DFT results

Within r2SCAN meta-GGA, Au$_{3}$AgPd$_{6}$ (space group P2$_{1}$/m, #11) is found to have a Fermi-level density of states of 0.82 per eV per atom.
Ti$_{2}$MnBa$_{3}$O$_{8}$ (space group P$\bar{3}$m1, #164) was studied in r2SCAN+U, where its E$_{f}$ equals -3.1 eV/atom.
Within r2SCAN meta-GGA, Sr4InGa2 (space group R-3m) is found to have a mean Bader atomic volume of strontium of 24.5 Å³, a mean Bader atomic volume of indium of 40.7 Å³ and a mean Bader atomic volume of gallium of 52.4 Å³.
Within r2SCAN meta-GGA, ZnIr$_{3}$Pu$_{2}$ (space group R$\bar{3}$m, #166) is found to have a bare plasma frequency ω$_{pl}$ of 2.35 eV, a square root of the mean-square Fermi velocity of 1.72 ×10⁵ m/s, a ρ·λ of 17.5 ×10⁻¹⁶ Ω m², a lowest plasma frequency ω$_{p}$ of 2.27 eV, a maximum plasma frequency of 2.50 eV and a product of resistivity and electron mean free path along the most favourable axis of 16.4 ×10⁻¹⁶ Ω m².
AuPd$_{3}$Ca$_{2}$Si$_{4}$ (space group P$\bar{4}$m2, #115) was studied in r2SCAN meta-GGA, where its stiffness matrix element C$_{11}$ equals 175 GPa, its stiffness matrix element C$_{12}$ equals 60.6 GPa, its stiffness matrix element C$_{13}$ equals 91.9 GPa, its stiffness matrix element C$_{33}$ equals 186 GPa, its stiffness matrix element C$_{44}$ equals 52.9 GPa and its stiffness matrix element C$_{66}$ equals 30.1 GPa.
Ga$_{3}$AuMg$_{2}$ (space group Pmm2, #25) was studied in r2SCAN meta-GGA, where its partial DOS of Au 5d states at E$_{F}$ per eV and Au atom equals 0.065, its partial DOS of Ga 4s states at E$_{F}$ per eV and Ga atom equals 0.056 and its partial DOS of Ga 4p states at E$_{F}$ per eV and Ga atom equals 0.35.
VCr3Al2C2 (space group P3m1) was studied in r2SCAN meta-GGA, where its maximum spin moment within an atomic sphere equals 1.47 Bohr magnetons.
Within r2SCAN+U, In$_{2}$CeTlI$_{6}$ (space group R3, #146) is found to have a V/N of 48 A^3/atom.